First-principles data

C4H16Cl6N2Ti in Pnnm
functional: r2SCAN+rVV10
hole mass (along c): 1.2 m_e
hole mass (along a): 32 m_e

CaMgPuN3 in P21/m
functional: r²SCAN
sizes of spin moments (with spin-orbit coupling, Pu): 2.82 μB
sizes of spin moments (with spin-orbit coupling, N): 0.18 μB
net spin moment (with spin-orbit coupling): 2.87 μB per formula unit